adsorbed CCHCHCCHC on Rh(111); rev-vdW-DF2; Bader charge on the adsorbate (net) -0.79 e; ΔΦ upon adsorption (1 adsorbate per 1.01 nm²) -0.70 eV; harmonic ν$_{max}$ of the adsorbate 3061 cm-1
HfCl$_{4}$/Si(110):H, with each top-layer Si bonded to a single H, coverage 0.80 per nm², intact; r2SCAN+rVV10; Bader charge on the adsorbate (net, positive for electron loss) -0.02 e; vacuum energy level shift on adsorption 0.09 eV
Ni(CO)$_{2}$ adsorbate on the Al/Ni-terminated NiAl(110) facet; rev-vdW-DF2; Bader charge on the adsorbate (net) -0.64 e; ΔΦ upon adsorption (1 adsorbate per 0.94 nm²) 0.44 eV; harmonic ν$_{max}$ of the adsorbate 2018 cm-1
EtOH adsorbed on amorphous SiO2 with 4.1 Si-CH3 per nm², coverage 0.69 per nm², intact; r2SCAN+rVV10 (remark: one small patch, and a learned potential made the glass); Bader charge on the adsorbate (net, positive for electron loss) 0.00 e; vacuum energy level shift on adsorption 0.19 eV
CCHC adsorbed on Co(0001); rev-vdW-DF2; Bader charge on the adsorbate (net) -1.00 e; ΔΦ upon adsorption (1 adsorbate per 0.85 nm²) -0.19 eV; harmonic ν$_{max}$ of the adsorbate 3026 cm-1
IrCl(CO) adsorbed on Ir(111) precovered with 3.9 CO per nm², 1.03 nm² cell; rev-vdW-DF2; Bader charge on the adsorbate (net) -0.25 e; adsorption-induced work function change 0.19 eV; harmonic ν$_{max}$ of the adsorbate 1779 cm-1
O2 adsorbed on hydroxylated wurtzite ZnO(10-10), with 3.0 terminal OH, 3.0 bridging OH and 3.0 H2O per nm², coverage 0.75 per nm², intact; r2SCAN+rVV10; Bader charge on the adsorbate (net, positive for electron loss) -0.02 e; vacuum energy level shift on adsorption -0.02 eV; adsorbate magnetic moment, Hirshfeld spin analysis, magnitude 1.97 Bohr magnetons
MoF$_{6}$/NiSi(010), clean surface, Pnma setting (b shortest), coverage 0.89 per nm², intact; r2SCAN+rVV10 (remark: partly dissociated, with a bond stretched by over 18%; the thin slab distorts; the surface is metastable, as it has a lower form; at best metastable, as a reacted form is lower in r2SCAN+rVV10); Bader charge on the adsorbate (net, positive for electron loss) -1.78 e; work function change upon adsorption 0.98 eV; adsorbate magnetic moment, Hirshfeld spin analysis, magnitude 1.91 Bohr magnetons
Co(EtCp) adsorbed on Al/Co-terminated CoAl(110); rev-vdW-DF2; Bader charge on the adsorbate (net) -0.39 e; ΔΦ upon adsorption (1 adsorbate per 0.91 nm²) -0.77 eV; harmonic ν$_{max}$ of the adsorbate 3148 cm-1
Hf(MeCp)(NH3) adsorbed on Hf/N-terminated HfN(100); rev-vdW-DF2 (remark: the program warned about an electronic state); Bader charge on the adsorbate (net) 0.27 e; ΔΦ upon adsorption (1 adsorbate per 1.03 nm²) -0.49 eV; harmonic ν$_{max}$ of the adsorbate 3321 cm-1
cyclic C(CH$_{3}$)CH$_{2}$CH$_{2}$CH$_{2}$CH$_{2}$CH$_{2}$ adsorbed on the Mo(110) surface; rev-vdW-DF2; Bader charge on the adsorbate (net) -0.41 e; ΔΦ upon adsorption (1 adsorbate per 1.12 nm²) -1.07 eV; harmonic ν$_{max}$ of the adsorbate 3011 cm-1
adsorbed CH$_{3}$C(CH$_{2}$)CHC(CH$_{2}$)CH$_{2}$ on Ru(10$\bar{1}$5); rev-vdW-DF2; Bader charge on the adsorbate (net) -0.56 e; ΔΦ upon adsorption (1 adsorbate per 1.35 nm²) -0.55 eV; harmonic ν$_{max}$ of the adsorbate 3109 cm-1